Simulation summary

[optB88-vdW//rev-vdW-DF2] adsorbed HCOO on Mo(110) with preadsorbed N(CH3)2 at 2.7 per nm², slab area 1.12 × 10⁻¹⁴ cm² per cell (remark: the same calculation in rev-vdW-DF2 missed its lab check on clean surfaces): formation energy w.r.t. H2O(g) + CH4(g) + H2(g) = -0.39 eV, ΔE_ads relative to the clean surface (positive = weaker adsorption) = -0.13 eV
[DD-r²SCAN] 4H-SiC (space group P63mc), O on C's site next to interstitial H, on the hexagonal site of C, net spin 0 μB at charge +3 and 1 μB at charge +2 (remark: one charge is never the lowest (negative U); the pair isn't bound at some charges; one vibration describes it poorly; such values missed their lab check): dimensionless Huang–Rhys coupling constant S for the defect relaxing in charge state +3 from its charge +2 geometry = 17, effective vibrational energy ħΩ of the charge +3 state along the +3/+2 configuration coordinate = 53 meV, dimensionless Huang–Rhys coupling constant S for the defect relaxing in charge state +2 from its charge +3 geometry = 16, effective vibrational energy ħΩ of the charge +2 state along the +3/+2 configuration coordinate = 50 meV, luminescence band width at 0 K for capture of a hole by the defect with charge +2 = 0.34 eV
[binary-encounter-Bethe (BEB) theory on G0W0 levels//ωB97X-D3(BJ)] gaseous Ga(EtCp)Me, name: (ethylcyclopentadienyl)(methyl)gallium (remark: not checked against measurements): total electron impact ionisation cross-section at 50 eV = 24.0 Å², total electron impact ionisation cross-section at 70 eV = 25.0 Å², total electron impact ionisation cross-section at 100 eV = 24.1 Å², total electron impact ionisation cross-section at 200 eV = 19.1 Å², total electron impact ionisation cross-section at 500 eV = 11.3 Å², total electron impact ionisation cross-section at 1000 eV = 6.93 Å²
[DD-PBE0 on HSE06 geometries] monoclinic hafnium(IV) oxide (space group P2_1/c), Si–C complex (Si_Hf–C_O), charge -1, spin 1/2, on the O site with 4 Hf at a mean 2.20 Å, about C1 symmetry, nucleus: O with 3 Hf at 2.03 to 2.14 Å, 3.06 Å from the atom with the most spin (remark: this charge is never the stable one): isotropic hyperfine interaction with the oxygen-17 nucleus = -8.31 MHz, ¹⁷O anisotropic HFCC A_aniso (A∥ = A_iso + 2A_aniso) = -3.73 MHz, e²qQ/h for ¹⁷O = -0.81 MHz, Voronoi spin population of the atom = 0.028 electrons
[DFT-PBEsol] isolated Ir atom adsorbed on 1L-MoS2 at +3% biaxial strain (remark: the same calculation in r2SCAN+rVV10 missed its lab check on barriers): activation energy for adatom hopping along the easiest direction = 0.652 eV
[DFT-r2SCAN] amorphous indium gallium oxide with an atomic In:Ga ratio of 1:2, Ga atom (bonded to 4 O; 2.77 Å from the defect) at interstitial H (charge -1; as H on metal; nearest metals Ga at 1.5 Å, Ga at 2.8 Å, Ga at 3.0 Å, Ga at 3.3 Å and In at 3.4 Å) (remark: such values missed their lab check; a learned potential made the glass; usually not the lowest form at this charge): quadrupole interaction constant C_Q of the ⁷¹Ga nucleus = 20.2 MHz, η (EFG) = 0.61
[DFT-HSE06] wurtzite gallium mononitride (space group P6_3mc), Ge–Cd complex (Ge_Ga–Cd_Ga), lowest-energy configuration for each charge state (remark: not checked against measurements): relaxation volume (charge state +1, electron reservoir at the VBM) = 7.6 Å^3, relaxation volume for q = +1, EF at the CBM = 13.7 Å^3, strain derivative of the defect formation energy, dE_f/dε, for biaxial tension in the (001) plane, q = +1, EF at the VBM = -152 meV/%, lowest slope of formation energy vs. tensile strain among defect orientations, uniaxial stress along [100], charge +1, Fermi level at the valence band maximum = -86 meV/%, strain coefficient of the formation energy (tension positive) for uniaxial loading along [100] with free lateral relaxation, most positive over orientations, charge +1, Fermi level at EV = -26 meV/%
[PBEsol (partly with r²SCAN force constants) + T-matrix] α-Al2O3 (space group R-3c), interstitial P, charge -1 (remark: not checked against measurements; the defect's scattering is probably a little low; a charged defect's resonance can depend on the cell's size): lowest resonance frequency in phonon scattering from the phase shifts, including broad resonances = 3.9 THz
[rev-vdW-DF2] H2* → 2 H* on Al/Ir-terminated IrAl(110) with 4.9 I atoms per nm² preadsorbed, slab area 1.02 × 10⁻¹⁴ cm² per cell: H–H separation in the transition state of the bond undergoing scission = 1.16 Å, magnitude of the TS imaginary frequency with the slab atoms held fixed = 1038 cm-1, transition-state net Bader charge of the adsorbate = -0.50 e, ZPE correction to Ea,fwd = -0.01 eV
[transition-state theory on r²SCAN+rVV10] α-cristobalite SiO2(101) with 4.9 single silanols per nm², reaction O-GaEt2* + O3 → O-GaEt(CH2CH2-OOOH)* (oxidant's insertion; following O-H* + GaEt3 → O-GaEt2* + C2H6; the grafted Ga is bonded to one O and one OH of the surface), 1.63 nm² cell (remark: not checked against measurements; a higher saddle may lie on the way; a lower path may exist; one determinant describes ozone poorly): log10 of the reaction rate per free site in s⁻¹ from the gas at 1 Torr and 300 °C = 4.3, log10 of the reaction rate per free site in s⁻¹ from the gas at 1 Torr and 400 °C = 4.0
[optB86b-vdW on r²SCAN geometries] Ti2N (dititanium nitride) (space group P4_2/mnm), solute Rh atoms, chemical potentials bounded by the elemental phases or spontaneous vacancy formation, competing compounds not considered (remark: the same calculation in r2SCAN missed its lab check): Q (V_Ti mechanism, equilibrium, Ti-rich, from the most stable site) = 5.62 eV, Q (V_Ti mechanism, equilibrium, N-rich, from the most stable site) = 3.44 eV
[r²SCAN-D4//ωB97X-D3(BJ)] the gas-phase oxidative addition IrCl(CO)2 + CH3OH → IrH(CH3O)Cl(CO)2 (remark: the same calculation in ωB97M-V missed its lab check on activation energies): ΔH‡(298 K) relative to separated reactants on the singlet surface = 13.1 kJ mol⁻¹
[DFT-PBEsol] Ruddlesden-Popper Sr5Ti4O13 with 1 K for Sr and 1 Ta for Ti in 2 formula units, lowest arrangement found, stress-free, space group C2, the ideal Ruddlesden-Popper cell's axes a ≤ b (remark: not checked against measurements; includes local shifts around the defects): average polar displacement of Ti along a = 0.000 Å, mean Ti polar displacement along the b axis = 0.000 Å, site-averaged Ti polar displacement δc = 0.041 Å
[RPBE on r²SCAN+rVV10 geometries] lone Cs atom on a free-standing 1H-MoS2 sheet, one layer thick, with Nb substituting for one Mo (remark: not checked against measurements): through-plane migration barrier across the sheet from the landing site = 15.65 eV
[binary-encounter-Bethe (BEB) theory on G0W0 levels//ωB97X-D3(BJ)] gaseous SiCl3(OH), name: trichloro(hydroxy)silane (remark: not checked against measurements): Maxwellian-averaged ionization rate coefficient at an electron temperature of 2 eV = 1.7e-16 m³/s, Maxwellian-averaged ionization rate coefficient at an electron temperature of 3 eV = 1.9e-15 m³/s, Maxwellian-averaged ionization rate coefficient at an electron temperature of 5 eV = 1.5e-14 m³/s, Maxwellian-averaged ionization rate coefficient at an electron temperature of 10 eV = 9e-14 m³/s
[rev-vdW-DF2] TaF5* dissociation to TaF4* + F* over Al-precovered, Al-terminated Al3Ta(110) (17.2 adatoms/nm²), slab area 1.4 × 10⁻¹⁴ cm² per cell: tantalum-fluorine distance in the activated complex (bond being broken) = 2.66 Å, magnitude of the TS imaginary frequency with the slab atoms held fixed = 80 cm-1, transition-state net Bader charge of the adsorbate = -3.10 e, ZPE correction to Ea,fwd = -0.01 eV
[r²SCAN ΔSCF on r²SCAN+rVV10 geometries] Ir(111), with a quarter layer of O in fcc hollows (2×2), C atom (bonded to 3 H and C) of intact adsorbed (1,5-cyclooctadiene)(ethylcyclopentadienyl)iridium, coverage 0.98 per nm² (remark: not checked against measurements): initial-state part of the C 1s shift (relative to C bonded to 3 H and C in gaseous Ir(EtCp)(cod), after adding the adsorbate-free surface's work function) = 1.63 eV
[PBE0-D3(BJ)//ωB97X-D3(BJ)] the gas-phase dissociation LaEt3 → LaEt2 + C2H5 (remark: not checked against measurements): 0 K bond dissociation energy = 2.61 eV
[r²SCAN ΔSCF on r²SCAN+rVV10 geometries] a-InGaZnO4 (6.9 OH/nm²), C atom (in C8H19N2Ta; bonded to 3 H and C; one of 5 alike) of the adsorbed product of the step O-H* + O-Ta(NtBu)(NEt2)2* → (O)2Ta(NtBu)(NEt2)* + HNEt2 (earlier: Ta(NtBu)(NEt2)3 binds at O-H and loses NEt2 as HNEt2), adsorbed at a surface density of 0.86 × 10¹⁴ per cm² (remark: its lab check passed, but had no case like this; one small patch, and a learned potential made the glass; the surface is metastable, as it has a lower form; the product may have lower forms): C 1s core-level binding energy (CLBE, from the surface's pre-adsorption vacuum level, aligned to one measured peak) = 288.87 eV
[r²SCAN+rVV10] m-phase Hf0.5Zr0.5O2 (P21/c) containing lanthanum at 9.38% and phosphorus at 9.38% of all cations, fully relaxed Hf13Zr13La3P3O64 supercell, one special quasi-random structure: lattice angle β = 96.6 deg, cell volume per cation = 36.07 Å^3
[DD-r²SCAN] sinoite (disilicon dinitride oxide), Co atom occupying a Si lattice site (Co_Si), spin magnetic moments of 5 and 4 μB in charge states 0 and -1, respectively: acceptor level (-/0) above Ev = 1.81 eV, acceptor level (-/0) below Ec = 6.24 eV
[DFT-r2SCAN] TaN (space group P-6m2), WC-type structure, in tension along [2-1-13], other stresses relaxed (remark: not checked against measurements; in r2SCAN an instability sets in before the peak): engineering strain at the peak of the tensile stress–strain curve = 17.5 %
[CCSD(T)//ωB97X-D3(BJ)] gas-phase ion-pair formation e⁻ + HfI(NMe2) → HfI⁻ + NMe2⁺ (rearranged) + e⁻ (remark: not checked against measurements): thermochemical threshold at 0 K = 9.17 eV
[transition-state theory on HSE06-D3(BJ)//r²SCAN+rVV10] silicon (100) surface in the 2×1 reconstruction with one hydrogen atom at each end of every dimer, etch step (*Si)2(*SiH)Si• + Cl2(g) → (*Si)2(*SiH)SiCl + Cl(g) (the dangling bond taking Cl from Cl2), simulation box with 1.18 nm² in-plane area (remark: this method missed its lab check on barriers; its electronic state is in doubt; semilocal DFT tends to lower or remove radicals' barriers; without the halogen atom's spin-orbit coupling): log10 of the reaction rate per free site in s⁻¹ from the gas phase at 1 Torr and 25 °C = 3.3, log10 of the reaction rate per free site in s⁻¹ from the gas phase at 1 Torr and 250 °C = 3.0, log10 of the reaction rate per free site in s⁻¹ from the gas phase at 1 Torr and 600 °C = 3.0